Computed values

SiCl3 on unpassivated, bare Cu(111), molecular adsorption, coverage 1.14 nm⁻² / r²SCAN+rVV10 / shortest bond length between an Cl atom of the adsorbate and an Cu atom of the surface 2.70 Å / shortest bond length between an Si atom of the adsorbate and an Cu atom of the surface 2.24 Å / largest-magnitude change in Si-Cl bond length on adsorption (signed) 0.082 Å